Computed values

intermetallic Sc3NiPt2Sn3 in P-62m; r²SCAN; mean ε2 over 800–2500 nm (interband only, no Drude term) 24
CoRh2Al8 in Immm; r²SCAN; worst-axis resistivity scaling figure of merit ρ0 × λ 25.7 ×10⁻¹⁶ Ω m²
potassium gadolinium niobium oxide (K3GdNb2O8) in P-3m1; r²SCAN; gadolinium electric field gradient (Vzz) -9.35 ×10²¹ V/m²; EFG asymmetry parameter η at the Gd site 0.00; Gd quadrupolar coupling magnitude 287 MHz; max. NQR freq. (Gd) 144 MHz; niobium electric field gradient (Vzz) -6.15 ×10²¹ V/m²; EFG asymmetry parameter η at the Nb site 0.00
GdBi3O4Cl4 in Pmm2; r2SCAN+rVV10; n(Gd 5d) per atom summed over filled states 1.2; VBM-referenced center of mass of the occupied Gd 5d partial DOS -2.58 eV; n(Gd 4f) per atom summed over filled states 7.1; VBM-referenced center of mass of the occupied Gd 4f partial DOS -2.97 eV; n(Bi 6s) per atom summed over filled states 1.8; VBM-referenced center of mass of the occupied Bi 6s partial DOS -8.01 eV